crystal; functional; remark; [001] diffusion activation energy, migration plus any defect formation [eV]; [1-20] diffusion activation energy, migration plus any defect formation [eV]; minimum activation energy over directions, referenced to bulk diffusion [eV]; activation energy in the easiest direction minus the bulk value, plus the segregation energy [eV]
intergranular diffusion of In along the Σ5 (210)[001] symmetrical tilt boundary in fcc Cu; DFT-PBEsol; "the same calculation in r2SCAN missed its lab check; may depend on the cell's width"; 1.41; 1.41; -0.39; -1.34